Simulation summary

V2MoCr in Fm-3m, neutral V vacancy, 32-atom cell by HSE12s → average DOS within approximately ±0.4 eV of the Fermi level 0.702 states/eV per atom
ditantalum silicide in No. 140, Pt at the Ta position (Pt_{Ta}), 1 of 16 replaced by BEEF-vdW → average DOS within approximately ±0.4 eV of the Fermi level 0.565 states/eV per atom
MoRu2 in No. 156 by r2SCAN → average DOS within approximately ±0.4 eV of the Fermi level 0.881 states/eV per atom
Nb6Sn6Sr in No. 191, neutral Nb-on-Sn antisite defect (Nb_{Sn}) (site 3 of 3), 26 atoms per supercell by LDA → average DOS within approximately ±0.4 eV of the Fermi level 0.642 states/eV per atom
BaPt2Sb2 in No. 12, neutral Pt monovacancy (V_{Pt}) (next to 1 Pt and 4 Sb), 40 atoms per supercell by HSE06 → average DOS within approximately ±0.4 eV of the Fermi level 0.409 states/eV per atom
Pd5Ag2Te in I4mm by HISS → average DOS within approximately ±0.4 eV of the Fermi level 0.251 states/eV per atom
La3Ru2Sn7 in No. 10, neutral interstitial La (La_{i}), 24 atoms per supercell by rMS-RPBEl → average DOS within approximately ±0.4 eV of the Fermi level 0.538 states/eV per atom
La3Pd5Si in C2/m, Pt substituting for Pd (12-fold site), 1 in 20 by WC → average DOS within approximately ±0.4 eV of the Fermi level 0.524 states/eV per atom